Relaxed structures from a DFT study of the reaction Si-H* + ZrI4 → Si-ZrI3* + HI (ligand exchange on a hydrogen-ended surface) on Si(100)-(2×1), with one H on each dimer atom

They can include metastable forms, forms that only their symmetry keeps from distorting, and reference structures, such as a clean host or a free molecule. Many lattices were held, and may come from another functional. Learned potentials proposed many of the starting structures, and made any amorphous part.

A slab (24 H, 4 I, 56 Si and 1 Zr atoms), relaxed in r2SCAN+rVV10 with the first 32 atoms held:
85
Lattice="10.8715 0 0 0 10.8715 0 0 0 30" pbc="T T F"
H 0.806 0.806 6.005
H 6.239 0.804 6
H 1.912 1.912 6.005
H 7.35 1.914 6
H 3.524 3.524 6.005
H 8.957 3.522 6
H 4.63 4.63 6.005
H 10.068 4.632 6
H 0.804 6.239 6
H 6.242 6.242 6.005
H 7.348 7.348 6.005
H 1.914 7.35 6
H 3.522 8.957 6
H 8.959 8.959 6.005
H 4.632 10.068 6
H 10.066 10.066 6.005
Si 0 0 6.928
Si 5.436 0 6.928
Si 2.718 2.718 6.928
Si 8.154 2.718 6.928
Si 0 5.436 6.928
Si 5.436 5.436 6.928
Si 2.718 8.154 6.928
Si 8.154 8.154 6.928
Si 4.077 1.359 8.287
Si 9.513 1.359 8.287
Si 1.359 4.077 8.287
Si 6.795 4.077 8.287
Si 4.077 6.795 8.287
Si 9.513 6.795 8.287
Si 1.359 9.513 8.287
Si 6.795 9.513 8.287
Si 8.13 0.021 9.642
Si 5.46 2.692 9.642
Si 10.849 2.741 9.641
Si 8.177 5.413 9.642
Si 2.694 5.458 9.641
Si 0.022 8.132 9.643
Si 5.414 8.179 9.641
Si 2.742 10.849 9.642
Si 1.361 1.361 10.915
Si 4.076 4.073 10.911
Si 6.796 6.798 10.913
Si 9.509 9.511 10.918
Si 6.794 1.354 11.084
Si 9.511 4.074 11.081
Si 1.36 6.796 11.079
Si 4.081 9.515 11.083
Si 10.868 0.004 12.226
Si 2.726 2.713 12.232
Si 5.433 5.438 12.217
Si 8.154 8.151 12.238
Si 8.151 2.713 12.481
Si 0 5.434 12.475
Si 2.722 8.156 12.477
Si 5.438 10.87 12.495
Si 9.587 1.282 13.727
Si 4.003 1.436 13.74
Si 1.437 4.001 13.708
Si 6.713 4.155 13.703
Si 4.157 6.719 13.713
Si 9.441 6.864 13.724
Si 6.869 9.426 13.739
Si 1.285 9.594 13.707
Si 2.198 0.51 14.939
Si 0.507 2.221 14.933
Si 4.926 3.245 14.935
Si 3.219 4.938 14.929
Si 7.65 5.925 14.932
Si 5.945 7.627 14.949
Si 10.387 8.65 14.934
Si 8.678 10.344 14.934
H 2.546 0.126 16.338
H 0.142 2.621 16.322
H 5.313 2.909 16.334
H 2.84 5.317 16.322
H 8.024 5.506 16.314
H 5.551 7.984 16.342
H 10.795 8.276 16.319
H 8.306 10.713 16.335
I 5.386 0.145 17.939
I 8.379 7.864 18.607
I 9.627 1.258 18.999
Zr 7.622 10.353 19.284
I 6.979 10.299 21.887

A slab (24 H, 4 I, 56 Si and 1 Zr atoms), relaxed in r2SCAN+rVV10 with the first 32 atoms held:
85
Lattice="10.8715 0 0 0 10.8715 0 0 0 30" pbc="T T F"
H 0.806 0.806 6.005
H 6.239 0.804 6
H 1.912 1.912 6.005
H 7.35 1.914 6
H 3.524 3.524 6.005
H 8.957 3.522 6
H 4.63 4.63 6.005
H 10.068 4.632 6
H 0.804 6.239 6
H 6.242 6.242 6.005
H 7.348 7.348 6.005
H 1.914 7.35 6
H 3.522 8.957 6
H 8.959 8.959 6.005
H 4.632 10.068 6
H 10.066 10.066 6.005
Si 0 0 6.928
Si 5.436 0 6.928
Si 2.718 2.718 6.928
Si 8.154 2.718 6.928
Si 0 5.436 6.928
Si 5.436 5.436 6.928
Si 2.718 8.154 6.928
Si 8.154 8.154 6.928
Si 4.077 1.359 8.287
Si 9.513 1.359 8.287
Si 1.359 4.077 8.287
Si 6.795 4.077 8.287
Si 4.077 6.795 8.287
Si 9.513 6.795 8.287
Si 1.359 9.513 8.287
Si 6.795 9.513 8.287
Si 8.13 0.021 9.644
Si 5.462 2.689 9.641
Si 10.852 2.737 9.642
Si 8.177 5.41 9.642
Si 2.693 5.461 9.638
Si 0.018 8.136 9.643
Si 5.41 8.182 9.638
Si 2.745 10.849 9.646
Si 1.362 1.359 10.92
Si 4.076 4.075 10.901
Si 6.789 6.798 10.904
Si 9.508 9.513 10.927
Si 6.792 1.348 11.088
Si 9.509 4.064 11.08
Si 1.36 6.804 11.075
Si 4.09 9.52 11.091
Si 10.863 0.007 12.241
Si 2.731 2.719 12.224
Si 5.432 5.436 12.206
Si 8.134 8.157 12.233
Si 8.148 2.701 12.486
Si 0.007 5.431 12.46
Si 2.726 8.158 12.477
Si 5.448 10.869 12.52
Si 9.579 1.272 13.748
Si 4.007 1.45 13.737
Si 1.442 4.012 13.697
Si 6.705 4.146 13.691
Si 4.159 6.717 13.701
Si 9.404 6.828 13.688
Si 1.311 9.612 13.721
Si 6.887 9.418 13.776
Si 10.317 8.681 14.801
Si 2.194 0.555 14.932
Si 0.492 2.249 14.922
Si 4.922 3.257 14.939
Si 3.216 4.948 14.925
Si 7.638 5.904 14.93
Si 5.942 7.606 14.952
Si 8.646 10.394 15.057
H 2.538 0.217 16.331
H 0.147 2.646 16.317
H 5.324 2.942 16.335
H 2.83 5.338 16.313
H 8.038 5.481 16.303
H 5.54 7.912 16.35
H 10.631 8.288 16.256
H 6.786 10.75 16.786
I 5.307 10.836 17.514
Zr 9.641 9.803 17.568
I 1.323 9.389 18.476
I 8.108 7.886 18.632
I 9.095 1.315 18.721

A slab (24 H, 4 I, 56 Si and 1 Zr atoms), relaxed in r2SCAN+rVV10 with the first 32 atoms held:
85
Lattice="10.8715 0 0 0 10.8715 0 0 0 30" pbc="T T F"
H 0.806 0.806 6.005
H 6.239 0.804 6
H 1.912 1.912 6.005
H 7.35 1.914 6
H 3.524 3.524 6.005
H 8.957 3.522 6
H 4.63 4.63 6.005
H 10.068 4.632 6
H 0.804 6.239 6
H 6.242 6.242 6.005
H 7.348 7.348 6.005
H 1.914 7.35 6
H 3.522 8.957 6
H 8.959 8.959 6.005
H 4.632 10.068 6
H 10.066 10.066 6.005
Si 0 0 6.928
Si 5.436 0 6.928
Si 2.718 2.718 6.928
Si 8.154 2.718 6.928
Si 0 5.436 6.928
Si 5.436 5.436 6.928
Si 2.718 8.154 6.928
Si 8.154 8.154 6.928
Si 4.077 1.359 8.287
Si 9.513 1.359 8.287
Si 1.359 4.077 8.287
Si 6.795 4.077 8.287
Si 4.077 6.795 8.287
Si 9.513 6.795 8.287
Si 1.359 9.513 8.287
Si 6.795 9.513 8.287
Si 8.129 0.024 9.641
Si 5.46 2.693 9.642
Si 10.849 2.741 9.642
Si 8.177 5.413 9.642
Si 2.697 5.457 9.642
Si 0.022 8.131 9.641
Si 5.413 8.177 9.642
Si 2.741 10.849 9.642
Si 1.36 1.36 10.916
Si 4.079 4.074 10.914
Si 6.795 6.795 10.916
Si 9.51 9.514 10.914
Si 6.796 1.359 11.084
Si 9.51 4.075 11.082
Si 1.36 6.795 11.078
Si 4.078 9.514 11.083
Si 10.867 0.002 12.227
Si 2.722 2.715 12.23
Si 5.439 5.431 12.228
Si 8.151 8.158 12.23
Si 5.436 0.001 12.486
Si 8.152 2.717 12.486
Si 0.001 5.436 12.477
Si 2.718 8.153 12.479
Si 9.59 1.286 13.726
Si 4.003 1.435 13.728
Si 1.438 4.002 13.714
Si 6.718 4.151 13.728
Si 4.154 6.715 13.714
Si 9.438 6.873 13.713
Si 6.867 9.437 13.728
Si 1.279 9.588 13.713
Si 2.205 0.504 14.931
Si 0.516 2.212 14.932
Si 4.923 3.23 14.943
Si 3.222 4.933 14.935
Si 7.65 5.948 14.93
Si 5.942 7.637 14.934
Si 10.368 8.658 14.936
Si 8.665 10.361 14.934
H 2.551 0.123 16.331
H 0.169 2.586 16.332
H 5.29 2.863 16.341
H 2.845 5.312 16.329
H 8.029 5.601 16.331
H 5.565 7.983 16.334
H 10.753 8.275 16.326
H 8.285 10.743 16.33
I 8.341 2.894 18.054
I 5.263 10.666 18.053
Zr 7.527 0.623 19.243
I 9.446 9.601 19.292
I 6.919 1.22 21.788

A slab (24 H, 4 I, 56 Si and 1 Zr atoms), relaxed in r2SCAN+rVV10 with the first 32 atoms held:
85
Lattice="10.8715 0 0 0 10.8715 0 0 0 30" pbc="T T F"
H 0.806 0.806 6.006
H 6.239 0.804 6
H 1.912 1.912 6.006
H 7.35 1.914 6
H 3.524 3.524 6.006
H 8.957 3.522 6
H 4.63 4.63 6.006
H 10.068 4.632 6
H 0.804 6.239 6
H 6.242 6.242 6.006
H 7.348 7.348 6.006
H 1.914 7.35 6
H 3.522 8.957 6
H 8.959 8.959 6.006
H 4.632 10.068 6
H 10.066 10.066 6.006
Si 0 0 6.928
Si 5.436 0 6.928
Si 2.718 2.718 6.928
Si 8.154 2.718 6.928
Si 0 5.436 6.928
Si 5.436 5.436 6.928
Si 2.718 8.154 6.928
Si 8.154 8.154 6.928
Si 4.077 1.359 8.287
Si 9.513 1.359 8.287
Si 1.359 4.077 8.287
Si 6.795 4.077 8.287
Si 4.077 6.795 8.287
Si 9.513 6.795 8.287
Si 1.359 9.513 8.287
Si 6.795 9.513 8.287
Si 8.13 0.021 9.643
Si 5.46 2.692 9.642
Si 10.85 2.742 9.642
Si 8.177 5.413 9.642
Si 2.694 5.458 9.642
Si 0.022 8.132 9.643
Si 5.414 8.179 9.642
Si 2.742 10.849 9.643
Si 1.361 1.361 10.915
Si 4.076 4.073 10.912
Si 6.798 6.798 10.915
Si 9.509 9.511 10.919
Si 6.794 1.354 11.085
Si 9.512 4.075 11.081
Si 1.36 6.796 11.081
Si 4.081 9.515 11.084
Si 10.869 0.004 12.226
Si 2.724 2.713 12.234
Si 5.432 5.439 12.218
Si 8.155 8.15 12.241
Si 8.153 2.714 12.479
Si 0 5.435 12.479
Si 2.722 8.156 12.479
Si 5.437 10.87 12.496
Si 9.588 1.283 13.726
Si 4.003 1.435 13.74
Si 1.437 4.001 13.713
Si 6.714 4.154 13.701
Si 4.157 6.72 13.716
Si 9.441 6.865 13.73
Si 6.869 9.427 13.74
Si 1.284 9.594 13.709
Si 2.198 0.508 14.941
Si 0.506 2.219 14.935
Si 4.928 3.244 14.934
Si 3.221 4.936 14.931
Si 7.647 5.924 14.934
Si 10.386 8.654 14.938
Si 8.677 10.348 14.935
Si 5.945 7.629 14.952
H 2.542 0.119 16.34
H 0.139 2.615 16.325
H 5.317 2.909 16.333
H 2.845 5.314 16.325
H 8.015 5.499 16.316
H 5.553 7.987 16.346
H 10.798 8.293 16.325
H 8.307 10.72 16.335
I 5.389 0.147 17.955
I 8.367 7.84 18.585
I 9.626 1.216 19.033
Zr 7.613 10.318 19.301
I 6.957 10.214 21.9

A slab (23 H, 3 I, 56 Si and 1 Zr atoms), relaxed in r2SCAN+rVV10 with the first 32 atoms held:
83
Lattice="10.8715 0 0 0 10.8715 0 0 0 30" pbc="T T F"
H 0.806 0.806 6.005
H 6.239 0.804 6
H 1.912 1.912 6.005
H 7.35 1.914 6
H 3.524 3.524 6.005
H 8.957 3.522 6
H 4.63 4.63 6.005
H 10.068 4.632 6
H 0.804 6.239 6
H 6.242 6.242 6.005
H 7.348 7.348 6.005
H 1.914 7.35 6
H 3.522 8.957 6
H 8.959 8.959 6.005
H 4.632 10.068 6
H 10.066 10.066 6.005
Si 0 0 6.928
Si 5.436 0 6.928
Si 2.718 2.718 6.928
Si 8.154 2.718 6.928
Si 0 5.436 6.928
Si 5.436 5.436 6.928
Si 2.718 8.154 6.928
Si 8.154 8.154 6.928
Si 4.077 1.359 8.287
Si 9.513 1.359 8.287
Si 1.359 4.077 8.287
Si 6.795 4.077 8.287
Si 4.077 6.795 8.287
Si 9.513 6.795 8.287
Si 1.359 9.513 8.287
Si 6.795 9.513 8.287
Si 8.133 0.021 9.644
Si 5.462 2.692 9.641
Si 10.848 2.741 9.641
Si 8.178 5.41 9.642
Si 2.691 5.463 9.64
Si 0.019 8.134 9.644
Si 5.413 8.178 9.641
Si 2.743 10.848 9.642
Si 1.359 1.359 10.912
Si 4.075 4.076 10.901
Si 6.795 6.794 10.911
Si 9.511 9.513 10.926
Si 6.798 1.355 11.084
Si 9.511 4.072 11.085
Si 1.355 6.8 11.082
Si 4.079 9.513 11.085
Si 0.002 0.004 12.236
Si 2.719 2.721 12.216
Si 5.43 5.434 12.213
Si 8.149 8.15 12.237
Si 5.44 0 12.489
Si 8.152 2.711 12.49
Si 10.867 5.439 12.48
Si 2.714 8.159 12.483
Si 9.598 1.28 13.735
Si 3.999 1.444 13.711
Si 1.437 4.004 13.704
Si 6.706 4.153 13.705
Si 4.151 6.716 13.705
Si 9.421 6.861 13.73
Si 6.871 9.426 13.734
Si 1.289 9.605 13.731
Si 2.221 0.525 14.944
Si 0.515 2.229 14.94
Si 4.917 3.237 14.927
Si 3.217 4.936 14.925
Si 7.629 5.926 14.938
Si 5.927 7.635 14.941
Si 10.35 8.673 14.916
Si 8.632 10.389 14.987
H 2.641 0.147 16.323
H 0.136 2.644 16.321
H 5.284 2.874 16.324
H 2.839 5.316 16.318
H 8.007 5.494 16.313
H 5.516 8.014 16.324
H 10.721 8.306 16.326
Zr 8.728 10.215 17.655
I 6.822 1.069 18.419
I 0.237 0.171 18.603
I 8.047 7.778 18.589

A slab (23 H, 3 I, 56 Si and 1 Zr atoms), relaxed in r2SCAN+rVV10 with the first 32 atoms held:
83
Lattice="10.8715 0 0 0 10.8715 0 0 0 30" pbc="T T F"
H 0.806 0.806 6.006
H 6.239 0.804 6
H 1.912 1.912 6.006
H 7.35 1.914 6
H 3.524 3.524 6.006
H 8.957 3.522 6
H 4.63 4.63 6.006
H 10.068 4.632 6
H 0.804 6.239 6
H 6.242 6.242 6.006
H 7.348 7.348 6.006
H 1.914 7.35 6
H 3.522 8.957 6
H 8.959 8.959 6.006
H 4.632 10.068 6
H 10.066 10.066 6.006
Si 0 0 6.928
Si 5.436 0 6.928
Si 2.718 2.718 6.928
Si 8.154 2.718 6.928
Si 0 5.436 6.928
Si 5.436 5.436 6.928
Si 2.718 8.154 6.928
Si 8.154 8.154 6.928
Si 4.077 1.359 8.287
Si 9.513 1.359 8.287
Si 1.359 4.077 8.287
Si 6.795 4.077 8.287
Si 4.077 6.795 8.287
Si 9.513 6.795 8.287
Si 1.359 9.513 8.287
Si 6.795 9.513 8.287
Si 8.133 0.021 9.645
Si 5.462 2.691 9.641
Si 10.849 2.74 9.642
Si 8.178 5.41 9.643
Si 2.692 5.462 9.64
Si 0.02 8.134 9.644
Si 5.414 8.177 9.642
Si 2.744 10.848 9.643
Si 1.359 1.358 10.913
Si 4.077 4.076 10.903
Si 6.797 6.795 10.913
Si 9.512 9.512 10.926
Si 6.799 1.356 11.085
Si 9.511 4.071 11.085
Si 1.355 6.799 11.082
Si 4.082 9.513 11.085
Si 0.003 0.002 12.238
Si 2.72 2.721 12.217
Si 5.434 5.432 12.215
Si 8.151 8.151 12.24
Si 5.444 0 12.491
Si 8.154 2.71 12.493
Si 10.867 5.436 12.48
Si 2.716 8.158 12.481
Si 9.599 1.277 13.739
Si 4.002 1.443 13.71
Si 1.437 4.002 13.705
Si 6.71 4.152 13.71
Si 4.151 6.715 13.703
Si 9.424 6.86 13.73
Si 6.875 9.427 13.741
Si 1.292 9.602 13.73
Si 2.226 0.521 14.942
Si 0.518 2.225 14.941
Si 4.916 3.238 14.926
Si 3.217 4.937 14.925
Si 7.631 5.928 14.943
Si 5.926 7.635 14.94
Si 10.362 8.664 14.922
Si 8.644 10.382 14.997
H 2.646 0.142 16.321
H 0.14 2.637 16.324
H 5.28 2.875 16.325
H 2.84 5.316 16.319
H 8.007 5.507 16.322
H 5.508 8.01 16.321
H 10.745 8.282 16.322
Zr 8.739 10.298 17.671
I 6.926 1.254 18.425
I 0.293 0.127 18.615
I 7.983 7.884 18.588

A slab (23 H, 3 I, 56 Si and 1 Zr atoms), relaxed in r2SCAN+rVV10 with the first 32 atoms held:
83
Lattice="10.8715 0 0 0 10.8715 0 0 0 30" pbc="T T F"
H 0.806 0.806 6.005
H 6.239 0.804 6
H 1.912 1.912 6.005
H 7.35 1.914 6
H 3.524 3.524 6.005
H 8.957 3.522 6
H 4.63 4.63 6.005
H 10.068 4.632 6
H 0.804 6.239 6
H 6.242 6.242 6.005
H 7.348 7.348 6.005
H 1.914 7.35 6
H 3.522 8.957 6
H 8.959 8.959 6.005
H 4.632 10.068 6
H 10.066 10.066 6.005
Si 0 0 6.928
Si 5.436 0 6.928
Si 2.718 2.718 6.928
Si 8.154 2.718 6.928
Si 0 5.436 6.928
Si 5.436 5.436 6.928
Si 2.718 8.154 6.928
Si 8.154 8.154 6.928
Si 4.077 1.359 8.287
Si 9.513 1.359 8.287
Si 1.359 4.077 8.287
Si 6.795 4.077 8.287
Si 4.077 6.795 8.287
Si 9.513 6.795 8.287
Si 1.359 9.513 8.287
Si 6.795 9.513 8.287
Si 8.133 0.021 9.644
Si 5.461 2.692 9.641
Si 10.848 2.741 9.642
Si 8.178 5.41 9.641
Si 2.69 5.464 9.64
Si 0.019 8.134 9.644
Si 5.413 8.177 9.641
Si 2.744 10.847 9.641
Si 1.361 1.358 10.91
Si 4.075 4.078 10.901
Si 6.796 6.793 10.91
Si 9.512 9.513 10.927
Si 6.799 1.356 11.083
Si 9.512 4.075 11.085
Si 1.354 6.8 11.083
Si 4.078 9.512 11.084
Si 0.004 0.005 12.235
Si 2.717 2.725 12.214
Si 5.431 5.434 12.214
Si 8.147 8.152 12.237
Si 5.439 0.002 12.485
Si 8.153 2.714 12.489
Si 10.868 5.439 12.484
Si 2.714 8.157 12.485
Si 9.601 1.285 13.73
Si 4.001 1.449 13.702
Si 1.437 4.004 13.708
Si 6.707 4.153 13.707
Si 4.15 6.714 13.705
Si 9.417 6.861 13.733
Si 6.865 9.426 13.732
Si 1.292 9.607 13.734
Si 2.229 0.529 14.938
Si 0.517 2.228 14.944
Si 4.918 3.235 14.928
Si 3.22 4.935 14.928
Si 7.626 5.927 14.942
Si 5.924 7.636 14.942
Si 10.338 8.684 14.908
Si 8.627 10.398 14.974
H 2.666 0.156 16.312
H 0.138 2.634 16.328
H 5.286 2.863 16.324
H 2.841 5.316 16.321
H 8.004 5.499 16.318
H 5.51 8.013 16.324
H 10.681 8.337 16.337
Zr 8.878 10.181 17.621
I 7.109 1.183 18.378
I 0.411 0.058 18.59
I 8.041 7.809 18.598
